Calculated properties

1. silver tetracyanoborate in P-43m, +0.8% equibiaxial strain in (001): HSE06 calculated band gap 6.0 eV
2. BaBiCaO6Sn in F-43m, pressurized to 6 GPa: PBEsol calculated band gap 0.0 eV
3. ordered CaHf0.5Ti0.5O3 in I4/m, uniaxial strain ∥ [100]: +2.4%: GW (G0W0@r²SCAN) calculated band gap 4.8 eV
4. AgSb2Br12 in P-1, -1.2% biaxial strain in the (001) plane: LDA calculated band gap 0.0 eV
5. GePt3S4 in Pmm2: HISS (remark: doubtful: it relaxed to a cell whose proportions differ from the given one's by over 8%) calculated band gap 0.0 eV
6. ordered In0.5Ga0.5P0.5Sb0.5 in P222_1: PBEsol0 (remark: doubtful: the run may have ended in a false, metastable or unconverged electronic or spin state) calculated band gap 0.4 eV
7. AsCl5 in C2/m, at 1.5 GPa: HSE06+D3 calculated band gap 2.4 eV
8. elemental phosphorus in Pm-3m: HSEsol calculated band gap 0.0 eV [observed: P (black phosphorus): band gap = 0.31 eV (direct, bulk)]
9. Au4Mg3Nb in P4/mmm, -1% equibiaxial strain in (001): WC calculated band gap 0.0 eV
10. CoNi in Pm-3m: HSE06 calculated band gap 0.0 eV
11. C26H12Cl4GaSe14 in P2_1/m, cell parameters taken from C26H12Cl4GaS14: HSE06+D3(BJ) calculated band gap 0.0 eV
12. GaMg3Sn4 in Pmmm: SCAN calculated band gap 0.0 eV
13. C12H10N2Te2 in P1: MN15 calculated band gap 4.1 eV
14. AgBrGa2S3 in Cm, cell parameters taken from AgGa2S3I: HSE06 calculated band gap 2.4 eV
15. H2Ra2S in I4/mmm: r2SCAN calculated band gap 2.7 eV
16. AgCdCuS4Si in I-4: GW (G0W0@HSE06) calculated band gap 2.1 eV
17. CsGaCl3 in Pm-3m, started as P1: WC calculated band gap 0.0 eV
18. GaB5N4P2 in P-6m2: GFN1-xTB (tight binding) calculated band gap 0.0 eV
19. CaCdMo2O8 in I-4, cell parameters taken from SrCaMo2O8: r²SCAN50 calculated band gap 7.3 eV
20. Bi6GeTe10 in R-3m: HSE06+D3(BJ) calculated band gap 1.0 eV
21. CTe2 in Pbcn: HSE06+D3 calculated band gap 1.6 eV
22. AgAlO8SSe in C2/m, ordered C2/m structure with 100% unlike-atom pairs: PBEsol calculated band gap 1.9 eV
23. AsCaCu2Sb in P3m1: optPBE-vdW calculated band gap 0.0 eV
24. Cd2O8STe in P-4m2: DD-PBE0 calculated band gap 6.7 eV